DFT results

Crystal; Symmetry; Case; Functional; Remark; Result
Cu2GaAlS4; I-4; -; rMS-RPBEl; -; volume 19 Å³ per atom
NaAg3Cl2I2; C2, no. 5; -; HSE; doubtful: it includes the strain energy of another functional's geometry; E_f -0.8 eV/atom
2H-ScCuO2; P63/mmc; +1% uniaxial strain along [0001]; r²SCAN; -; average transverse strain -0.346 %
Cs2FCl; R-3m, no. 166; -; GGA-PBEsol; doubtful; mh* (harmonic average over directions) 2.418 mₑ
LiBa4CuC2O10; I-42m; -; MACE-MPA-0 (machine-learned potential); -; E_f -2.3 eV/atom
Ti2Zr2GeSi; P4mm; -; GGA-PBEsol; -; bulk elastic modulus 122 GPa
Ca3MgAg2; P4/mmm, no. 123; -; MS0; -; volume 28 Å³ per atom
Zn2InSb2; P-3m1; -; HSE; -; "electronic density of states near the Fermi level (within about 0.2 eV) 0.297 states/eV per atom; arithmetic mean of the Voigt and Reuss shear moduli 12.91 GPa; isotropic Young's modulus in the Voigt–Reuss–Hill (VRH) scheme 35.29 GPa; elastic modulus C11 75.95 GPa; elastic modulus C12 42.35 GPa; elastic modulus C13 25.42 GPa"
BiInF4; C2/c, no. 15; -; GGA-PBEsol; -; volume 20 Å³ per atom
CdP4; P2_1/c, no. 14; -; r²SCAN; -; average of the 6 shortest interatomic distances from the Cd site 2.788 Å
Cu5Ga; Cmmm, no. 65; ε_biax = -1% in the (001) plane; GGA-PBEsol; -; "electronic density of states near the Fermi level (within about 0.2 eV) 0.310 states/eV per atom; elastic strain energy 1.414 meV/atom; half-trace of the in-plane stress tensor (compression negative) -1.510 GPa"
Pt5Au; P-62m; on the lattice of Pt5Cu; GGA-PBEsol; doubtful; unscreened plasma energy in the basal plane 6.399 eV
GaAl2N3; P4/nmm, no. 129; under an applied pressure of 10 GPa; r²SCAN; -; volume 8 Å³ per atom
In2GaAlSbP3; P1; -; HISS+SOC; -; calculated energy gap 1.7 eV
Ra4S3O; C2/m, no. 12; -; GGA-PBEsol; -; "average ε∞ 5.209; directionally averaged long-wavelength refractive index 2.282"
Ca2WSeO8; I-4, no. 82; -; revTPSS; -; effective mass of electrons 0.96 mₑ
NiPt5Fe2; I4/mmm; -3.6% biaxial strain in the (001) plane; HSE; -; net spin moment 1.3 μB/atom
SnGeSi4; P3m1; -1.6% uniaxial strain along [0001]; r²SCAN; without LO-TO splitting; highest Γ-point phonon frequency 502 cm-1
Pd5SnGe; P4/mmm; -; MACE-MPA-0 (machine-learned potential); without LO-TO splitting; highest Γ-point phonon frequency 224 cm-1
Na2Li2CaP2; R-3m, no. 166; -; r²SCAN; -; effective mass of electrons 0.46 mₑ
CaAgGa2Si; Imm2, no. 44; -; AM05; doubtful: it includes the strain energy of another functional's geometry; E_f -0.4 eV/atom
Zn4SSe2Te; Pmm2, no. 25; -; PET-OMAD-S (machine-learned potential); -; bulk elastic modulus 61 GPa
Mg3Te2S; Cc, no. 9; -; GGA-PBEsol; -; "minimum optical phonon frequency ω_min at the Γ point (imaginary modes negative) 41.55 cm-1; average ε∞ 5.304; directionally averaged long-wavelength refractive index 2.303"
RhBr3; C2/m; at 2 GPa; HSE06+D3; -; calculated min. direct gap 2.601 eV